When a hexagonal Ta4AlC3(0001)/β-Lu2Si2O7(110) junction is calculated with r²SCAN+rVV10, the closest atomic contact across the interface is 2.16 Å and the interface dipole Δ is 1.78 eV.

We ran r²SCAN+rVV10 on I41/a SrZnF4(001) on I4/mmm Sr2TiO4(001) and found that its work of separation per unit area is 1.22 J/m^2, its closest atomic contact across the interface is 1.99 Å and its interface dipole Δ is 2.11 eV.

When Sb(0001) deposited on NaCl(001) (rock salt structure) is calculated with r²SCAN+rVV10 (remark: this method failed a lab check: a work of adhesion's change between two substrates), the interface separation energy is 0.210 J/m^2, the work of adhesion (capped at twice the metal surface energy) is 0.215 J/m^2 and the contact angle θ is 107 degrees.

We ran r²SCAN+rVV10 with HSE06 band edges on orthorhombic Si2CN4(100) covered by rhombohedral GeTe(11-20) and found that its valence band offset (film relative to the substrate) is 2.14 eV and its conduction band offset (film relative to the substrate) is -2.92 eV.

When Sm on GaP(110) is calculated with DFT-r2SCAN, the interfacial energy σ is -2.55 J/m^2.

We ran HSE06 + SOC on the Ga0.0625Al0.9375N/Ga0.375Al0.625N interface grown on AlN(0001) and found that its conduction band offset (second layer relative to the first layer) is -0.502 eV, its theoretical band gap of the first layer is 5.47 eV and its theoretical band gap of the second layer is 4.69 eV.

When cubic NbRuSb(110) covered by cubic SrS(100), coincidence cell 2 is calculated with r²SCAN+rVV10 with HSE06 band edges, the valence band offset (film relative to the substrate) is -1.94 eV and the conduction band offset (film relative to the substrate) is 0.481 eV.

When a B2 PrMg(111) contact on cubic SiC2N4(111) is calculated with r²SCAN+rVV10 with HSE06 band edges (remark: this method failed a lab check: a barrier's change between two metals on one substrate; 4f levels left out), the n-type barrier height is 1.71 eV and the p-type barrier height is 3.86 eV.